Simulation summary

r²SCAN gives CoZn$_{2}$Si (space group P6$_{3}$/mmc) a V/N of 12.9 Å³ per atom.
r²SCAN gives Y$_{3}$Fe$_{7}$Co$_{2}$ (space group R$\bar{3}$m) a V/N of 15.6 Å³ per atom.
r²SCAN predicts that ScAuAl$_{2}$ (space group P4/mmm) has a V/N of 17.2 Å³ per atom.
r²SCAN predicts that Ca$_{3}$Pt$_{2}$Ga$_{9}$ (space group Immm) has a V/N of 18.8 Å³ per atom.
r²SCAN predicts that TiIn$_{2}$ (space group Cmmm) has a V/N of 20.2 Å³ per atom.
r²SCAN predicts that CuMgO2 (space group Cmmm) has a V/N of 10.4 Å³ per atom.
r²SCAN gives Ba$_{2}$BiRhO$_{6}$ (space group Fm$\bar{3}$m) a V/N of 15.1 Å³ per atom.
r2SCAN+U gives K$_{2}$SrNp$_{2}$O$_{7}$ (space group I4/mmm) a V/N of 17.1 Å³ per atom.
r²SCAN predicts that Ca$_{3}$Cu$_{2}$Zn$_{9}$ (space group Immm) has a V/N of 17.6 Å³ per atom.
r²SCAN gives Sc$_{2}$Ru$_{5}$ZnSi$_{2}$ (space group P4/mbm) a V/N of 14.8 Å³ per atom.
r2SCAN+rVV10 predicts that C$_{20}$H$_{16}$Cl$_{6}$N$_{4}$O$_{4}$ (space group P$\bar{1}$) has a V/N of 11.5 Å³ per atom.
r2SCAN+rVV10 predicts that C28H28N4O2S2 (space group P-1) has a V/N of 9.6 Å³ per atom.
r²SCAN gives Y$_{2}$Pd$_{3}$PtSi$_{4}$ (space group P$\bar{4}$m2) a V/N of 17.1 Å³ per atom.
r²SCAN gives SrIn$_{5}$Al (space group P4/mmm) a V/N of 26.8 Å³ per atom.
r2SCAN+U gives Fe2Sc2O7 (space group Fd-3m) a V/N of 10.3 Å³ per atom.
r²SCAN gives NdTbO$_{2}$(CN$_{2}$) (space group P3m1) a V/N of 14.9 Å³ per atom.
r2SCAN+rVV10 gives Cs$_{2}$CeMg$_{3}$Cl$_{12}$ (space group R$\bar{3}$m) a V/N of 31.6 Å³ per atom.
r2SCAN+rVV10 predicts that In2GaTe4 (space group I-42m) has a V/N of 34.6 Å³ per atom.
r²SCAN predicts that Nb$_{8}$Pt (space group I4/mmm) has a V/N of 17.6 Å³ per atom.
r²SCAN predicts that Mn$_{2}$Pd$_{8}$P (space group Immm) has a V/N of 15.0 Å³ per atom.
r²SCAN predicts that Sc$_{2}$FeZnC (space group P4/mmm) has a V/N of 15.3 Å³ per atom.
r²SCAN predicts that HfCrAl (space group Amm2) has a V/N of 16.9 Å³ per atom.
r²SCAN predicts that Ba6CuAu3 (space group P21/m) has a V/N of 41.5 Å³ per atom.
r²SCAN predicts that Sc2NiPt2Cu (space group Ibam) has a V/N of 16.3 Å³ per atom.